non-crystalline Al₂O₃ with OH, rearranged, then with added HF at an areal density of 1.8 nm⁻², recoil ejection of AlF2 from the surface, kick along the outward normal to the group AlF2 as a whole, which has 2 Al-O bonds to the surface and whose Al lies 1.68 Å below the highest atom, 1.11 nm² cell at 0 K, one trajectory after a recoil of 18.77 eV by r²SCAN molecular dynamics (remark: may be off, as the trajectory didn't conserve energy well; a learned potential made the glass) -> polar emission angle of Al₂F₂O(OH)₂ on clearing the surface 70 °, in-plane COM kinetic energy of the outgoing Al₂F₂O(OH)₂ as it escapes the surface 2.82 eV, E_kin (rot. + vib.) of the outgoing Al₂F₂O(OH)₂ as it escapes the surface 2.98 eV, substrate kinetic energy as Al₂F₂O(OH)₂ escapes from the surface 2.68 eV, maximum atomic displacement in the slab as the Al₂F₂O(OH)₂ clears the surface 2.38 Å